First-principles data

Q: What does PET-OMat-S (machine-learned potential) give for Mg<sub>2</sub>Na<sub>2</sub>CTe (Pmm2, #25)?
A: The E<sub>form</sub> is 0.05 eV per atom.

Task: estimate the CHGNet 0.3.0 (machine-learned potential) result for VNbO4 (Cmmm) (+3% biaxial strain in the (010) plane).
Answer: average volume per atom 11.9 Å³ per atom